First-principles data

[HSE06 on r2SCAN geometries] glassy Ga2O3, H atom (neighbours Ga at 1.57 Å (which has 3 O), Ga at 1.85 Å (4 O); nearest O at 2.31 and 2.39 Å) at interstitial H (charge -1; as H on metal; nearest metals Ga at 1.6 Å, Ga at 1.9 Å, Ga at 2.8 Å, Ga at 2.9 Å and Ga at 2.9 Å) (remark: such values missed their lab check, which had only other elements; a learned potential made the glass; usually not the lowest form at this charge): C_Q(²H) = 0.090 MHz, ηQ = 0.14